Computed values

Calculations on CaMgIn (10-10) [P-62m] (t_film = 20.7 Å) with r2SCAN meta-GGA yield an average nearest-neighbour interatomic distance of 3.074 Å, a slab thickness between the outermost nuclei of 19.44 Å and a minimum atomic pair distance r_min of 2.933 Å. Calculations on TiV2WN2 (100) [Imm2] (t_film = 5.9 Å) with r2SCAN meta-GGA yield an average nearest-neighbour interatomic distance of 1.942 Å, a slab thickness between the outermost nuclei of 4.443 Å and a minimum atomic pair distance r_min of 1.849 Å. Calculations on the (11-20) surface of BaCuSi [P-6m2] (12.3 Å film) with r2SCAN meta-GGA yield an average nearest-neighbour interatomic distance of 2.666 Å, a slab thickness between the outermost nuclei of 10.80 Å and a minimum atomic pair distance r_min of 2.279 Å. Calculations on MoRuAl (110) [I4mm] (t_film = 10.4 Å) with r2SCAN meta-GGA yield an average nearest-neighbour interatomic distance of 2.557 Å, a slab thickness between the outermost nuclei of 8.578 Å and a minimum atomic pair distance r_min of 2.518 Å. With DFT (PBEsol), we obtain for NaLi2AgI4 (100) [I-42m] (t_film = 16.5 Å) an average nearest-neighbour interatomic distance of 2.761 Å, a slab thickness between the outermost nuclei of 16.49 Å and a minimum atomic pair distance r_min of 2.591 Å. With r2SCAN meta-GGA, we obtain for MgPtPdAl (110) [F-43m] (t_film = 17.4 Å) an average nearest-neighbour interatomic distance of 2.632 Å, a slab thickness between the outermost nuclei of 15.80 Å and a minimum atomic pair distance r_min of 2.544 Å. Calculations on the (110) surface of W4Mo3 [C2/m] (13.0 Å film) with r2SCAN meta-GGA yield an average nearest-neighbour interatomic distance of 2.649 Å, a slab thickness between the outermost nuclei of 11.99 Å and a minimum atomic pair distance r_min of 2.512 Å. Calculations on the (100) surface of Y2Mo2Ge2C [C2/m] (13.7 Å film) with r2SCAN meta-GGA yield an average nearest-neighbour interatomic distance of 2.303 Å, a slab thickness between the outermost nuclei of 12.58 Å and a minimum atomic pair distance r_min of 1.856 Å. Calculations on NaCdSbS3 (001) [C2/c] (t_film = 16.5 Å) with HSE06 hybrid DFT yield an average nearest-neighbour interatomic distance of 2.533 Å, a slab thickness between the outermost nuclei of 13.70 Å and a minimum atomic pair distance r_min of 2.433 Å. With r2SCAN meta-GGA, we obtain for InBiS2 (010) [P21/m] (t_film = 11.1 Å) an average nearest-neighbour interatomic distance of 2.574 Å, a slab thickness between the outermost nuclei of 9.964 Å and a minimum atomic pair distance r_min of 2.438 Å. With r2SCAN meta-GGA, we obtain for Zr4N5 (001) [C2/m] (t_film = 20.4 Å) an average nearest-neighbour interatomic distance of 2.133 Å, a slab thickness between the outermost nuclei of 18.66 Å and a minimum atomic pair distance r_min of 2.048 Å. With r2SCAN meta-GGA, we obtain for the (001) surface of InSn [Pmmn] (20.1 Å film) an average nearest-neighbour interatomic distance of 3.151 Å, a slab thickness between the outermost nuclei of 18.26 Å and a minimum atomic pair distance r_min of 3.113 Å. With r2SCAN meta-GGA, we obtain for the (100) surface of Ti3Sb [I4/mcm] (10.4 Å film) an average nearest-neighbour interatomic distance of 2.674 Å, a slab thickness between the outermost nuclei of 9.015 Å and a minimum atomic pair distance r_min of 2.531 Å. Calculations on β-strontium carbodiimide (11-20) (t_film = 7.9 Å) with HSE06 hybrid DFT yield an average nearest-neighbour interatomic distance of 1.547 Å, a slab thickness between the outermost nuclei of 5.807 Å and a minimum atomic pair distance r_min of 1.224 Å. With DFT (PBEsol), we obtain for a (001) surface slab of Sc2GaSn3 (roughly 8 angstroms thick, using the ordered phase's crystallographic axes, outermost tin atoms replaced by aluminum) an average nearest-neighbour interatomic distance of 2.919 Å, a geometric thickness (center to center of the outermost atoms) of 4.463 Å and a separation between a replacement atom and the closest atom in the rest of the thin film of 2.919 Å. Calculations on Ti2V3Si4 (010) [P21/c] (t_film = 9.6 Å) with r2SCAN meta-GGA yield an average nearest-neighbour interatomic distance of 2.435 Å, a slab thickness between the outermost nuclei of 8.543 Å and a minimum atomic pair distance r_min of 2.334 Å. With DFT (PBEsol), we obtain for a (110) film of GaN (about 8 Å thick, with Al for the outermost Ga) an average nearest-neighbour interatomic distance of 1.990 Å, a geometric thickness (center to center of the outermost atoms) of 5.830 Å and a separation between a replacement atom and the closest atom in the rest of the thin film of 1.933 Å. Calculations on a (100) surface slab of VTaC2 (ca. 13 Å thick, outermost vanadium exchanged for chromium) with DFT (PBEsol) yield an average nearest-neighbour interatomic distance of 2.062 Å, a geometric thickness (center to center of the outermost atoms) of 10.90 Å and a separation between a replacement atom and the closest atom in the rest of the thin film of 1.887 Å. With r2SCAN meta-GGA, we obtain for the (10-10) surface of Ca2Pd6Ge3 [P-62m] (18.9 Å film) an average nearest-neighbour interatomic distance of 2.544 Å, a slab thickness between the outermost nuclei of 17.72 Å and a minimum atomic pair distance r_min of 2.422 Å. Calculations on ZrPdAg (110) [I4mm] (t_film = 7.4 Å) with r2SCAN meta-GGA yield an average nearest-neighbour interatomic distance of 2.762 Å, a slab thickness between the outermost nuclei of 4.971 Å and a minimum atomic pair distance r_min of 2.685 Å. With DFT (PBEsol), we obtain for CrNi5 (10-10) [P-62m] (t_film = 14.7 Å) an average nearest-neighbour interatomic distance of 2.419 Å, a slab thickness between the outermost nuclei of 13.44 Å and a minimum atomic pair distance r_min of 2.386 Å. With DFT (PBEsol), we obtain for Ti2VSi3 (010) [Amm2] (t_film = 5.6 Å) an average nearest-neighbour interatomic distance of 2.511 Å, a slab thickness between the outermost nuclei of 3.793 Å and a minimum atomic pair distance r_min of 2.424 Å. Calculations on a (001) film of Ti2Rh3 (about 8 Å thick, with Ni for the outermost Rh) with DFT (PBEsol) yield an average nearest-neighbour interatomic distance of 2.534 Å, a geometric thickness (center to center of the outermost atoms) of 5.545 Å and a separation between a replacement atom and the closest atom in the rest of the thin film of 2.488 Å. Calculations on Ti2Pd2Sn (0001) [R-3m] (t_film = 9.5 Å) with r2SCAN meta-GGA yield an average nearest-neighbour interatomic distance of 2.651 Å, a slab thickness between the outermost nuclei of 7.833 Å and a minimum atomic pair distance r_min of 2.567 Å.